compound	space group	method	result
Rb2NaMoCl6	Fm-3m	HSE06	computed direct band gap 3.64 eV
C24H16N2	P-1	HSE06	computed direct band gap 2.24 eV; bandgap calculated with spin–orbit coupling (SOC) 2.24 eV
Ba2AlTiTe5	Cmc2_1	HSE06	computed direct band gap 1.70 eV; bandgap calculated with spin–orbit coupling (SOC) 1.69 eV
Mn2GeTe2F2	P-4m2	HSE06	computed direct band gap 0.69 eV